Calculated properties

formula & space group & method & remark & Ba$_{2}$CaHf$_{3}$O$_{9}$–Ba$_{2}$CaZr$_{3}$O$_{9}$ mixing energy (Amm2 endmembers as reference) [meV per atom] \\
\hline
orthorhombic ZrHf$_{2}$CaBa$_{2}$O$_{9}$ & #38 & PBE & doubtful: the cell and its end members may not have kept one structure & 0.73 \\